| compound | case | method | remark | result |
|---|---|---|---|---|
| gas-phase dissociative ionization e⁻ + TeH(NHtBu) → TeH⁺ + NHtBu + 2 e⁻ | - | CCSD(T)//ωB97X-D3(BJ) | not checked against measurements | thermochemical threshold energy at 0 K 10.97 eV |
| pristine cobalt (0001) substrate | surface Co atom (bonded to 9 Co, and to Cl of the adsorbate; 0.1 Å above the adsorbate-free surface's top heavy atom; one of 10 alike) beside reacted GeCl4 (split into Ge (on Co) and 4 × Cl (on Co)), coverage 1.19 per nm² | RPBE ΔSCF on r2SCAN+rVV10 geometries | its lab check passed, but had no case like this; other products may be lower; about the mean of a spin-split line | core-level Co 2p3/2 binding-energy shift (relative to the substrate's own line) -0.17 eV |